Simulation summary

According to scalar-relativistic r²SCAN, a pair of neutral As and Y atoms in vacuum (most stable electronic state found) has an energy of the next electron configuration found above the lowest at 1.2 Å separation of 0.54 eV, an energy of the next electron configuration found above the lowest at 1.3 Å separation of 0.87 eV, an energy of the next electron configuration found above the lowest at 1.4 Å separation of 0.42 eV, an energy of the next electron configuration found above the lowest at 1.5 Å separation of 0.28 eV, an energy of the next electron configuration found above the lowest at 1.6 Å separation of 1 eV and an energy of the next electron configuration found above the lowest at 1.8 Å separation of 0.04 eV.
According to scalar-relativistic r²SCAN, an isolated pair of neutral Ar and Ba atoms (lowest electronic state found) has an energy of the next electron configuration found above the lowest at 3.25 Å separation of 0.43 eV, an energy of the next electron configuration found above the lowest at 3.5 Å separation of 0.45 eV, an energy of the next electron configuration found above the lowest at 3.75 Å separation of 0.46 eV and an energy of the next electron configuration found above the lowest at 4 Å separation of 0.47 eV.
According to scalar-relativistic r²SCAN, a pair of neutral Co and Rh atoms in vacuum (most stable electronic state found) has an energy of the next electron configuration found above the lowest at 1.4 Å separation of 0.76 eV, an energy of the next electron configuration found above the lowest at 1.5 Å separation of 0.32 eV, an energy of the next electron configuration found above the lowest at 1.6 Å separation of 0.20 eV and an energy of the next electron configuration found above the lowest at 1.8 Å separation of 0.69 eV.
At the scalar-relativistic r²SCAN level, a pair of neutral Ne and Co atoms in vacuum (most stable electronic state found) shows an energy of the next electron configuration found above the lowest at 2.2 Å separation of 0.08 eV, an energy of the next electron configuration found above the lowest at 2.4 Å separation of 0.06 eV and an energy of the next electron configuration found above the lowest at 2.6 Å separation of 0.06 eV.
According to scalar-relativistic r²SCAN, a pair of neutral Ti and Ta atoms in vacuum (most stable electronic state found) has an energy of the next electron configuration found above the lowest at 0.8 Å separation of 0.87 eV, an energy of the next electron configuration found above the lowest at 1.1 Å separation of 0.16 eV, an energy of the next electron configuration found above the lowest at 1.2 Å separation of 0.66 eV, an energy of the next electron configuration found above the lowest at 1.4 Å separation of 0.55 eV, an energy of the next electron configuration found above the lowest at 1.5 Å separation of 0.08 eV and an energy of the next electron configuration found above the lowest at 1.6 Å separation of 0.48 eV.
According to scalar-relativistic r²SCAN, an isolated pair of neutral P and Ba atoms (lowest electronic state found) has an energy of the next electron configuration found above the lowest at 0.7 Å separation of 0.52 eV, an energy of the next electron configuration found above the lowest at 0.8 Å separation of 0.56 eV, an energy of the next electron configuration found above the lowest at 0.9 Å separation of 0.62 eV, an energy of the next electron configuration found above the lowest at 1 Å separation of 0.01 eV, an energy of the next electron configuration found above the lowest at 1.2 Å separation of 0.73 eV and an energy of the next electron configuration found above the lowest at 1.3 Å separation of 0.03 eV.
At the scalar-relativistic r²SCAN level, a pair of neutral Ne and Tl atoms in vacuum (most stable electronic state found) shows an energy of the next electron configuration found above the lowest at 1.1 Å separation of 0.24 eV, an energy of the next electron configuration found above the lowest at 2.2 Å separation of 0.94 eV, an energy of the next electron configuration found above the lowest at 2.4 Å separation of 0.70 eV, an energy of the next electron configuration found above the lowest at 2.6 Å separation of 0.50 eV, an energy of the next electron configuration found above the lowest at 2.8 Å separation of 0.35 eV and an energy of the next electron configuration found above the lowest at 3 Å separation of 0.24 eV.
According to scalar-relativistic r²SCAN, an isolated pair of neutral W and Hg atoms (lowest electronic state found) has an energy of the next electron configuration found above the lowest at 0.5 Å separation of 0.27 eV, an energy of the next electron configuration found above the lowest at 0.6 Å separation of 0.27 eV, an energy of the next electron configuration found above the lowest at 0.8 Å separation of 0.13 eV, an energy of the next electron configuration found above the lowest at 0.9 Å separation of 0.35 eV, an energy of the next electron configuration found above the lowest at 1 Å separation of 0.53 eV and an energy of the next electron configuration found above the lowest at 1.1 Å separation of 0.50 eV.
According to scalar-relativistic r²SCAN, a pair of neutral Br and Sn atoms in vacuum (most stable electronic state found) has an energy of the next electron configuration found above the lowest at 0.3 Å separation of 0.25 eV, an energy of the next electron configuration found above the lowest at 0.35 Å separation of 0.40 eV, an energy of the next electron configuration found above the lowest at 0.45 Å separation of 0.77 eV, an energy of the next electron configuration found above the lowest at 0.5 Å separation of 0.14 eV, an energy of the next electron configuration found above the lowest at 0.6 Å separation of 0.03 eV and an energy of the next electron configuration found above the lowest at 0.7 Å separation of 0.19 eV.
At the scalar-relativistic r²SCAN level, a pair of neutral O and Cr atoms in vacuum (most stable electronic state found) shows an energy of the next electron configuration found above the lowest at 0.9 Å separation of 0.87 eV, an energy of the next electron configuration found above the lowest at 1 Å separation of 0.03 eV, an energy of the next electron configuration found above the lowest at 1.1 Å separation of 0.11 eV, an energy of the next electron configuration found above the lowest at 1.2 Å separation of 0.15 eV, an energy of the next electron configuration found above the lowest at 1.3 Å separation of 0.51 eV and an energy of the next electron configuration found above the lowest at 1.4 Å separation of 0.82 eV.
According to scalar-relativistic r²SCAN, a pair of neutral Re and Hg atoms in vacuum (most stable electronic state found) has an energy of the next electron configuration found above the lowest at 0.45 Å separation of 0.07 eV, an energy of the next electron configuration found above the lowest at 0.5 Å separation of 0.48 eV, an energy of the next electron configuration found above the lowest at 0.6 Å separation of 0.48 eV, an energy of the next electron configuration found above the lowest at 0.7 Å separation of 0.10 eV, an energy of the next electron configuration found above the lowest at 0.8 Å separation of 0.24 eV and an energy of the next electron configuration found above the lowest at 0.9 Å separation of 0.48 eV.
At the scalar-relativistic r²SCAN level, a pair of neutral Be and Sn atoms in vacuum (most stable electronic state found) shows an energy of the next electron configuration found above the lowest at 0.8 Å separation of 0.26 eV, an energy of the next electron configuration found above the lowest at 0.9 Å separation of 0.58 eV, an energy of the next electron configuration found above the lowest at 1 Å separation of 0.72 eV, an energy of the next electron configuration found above the lowest at 1.1 Å separation of 0.69 eV, an energy of the next electron configuration found above the lowest at 1.2 Å separation of 0.70 eV and an energy of the next electron configuration found above the lowest at 1.3 Å separation of 0.47 eV.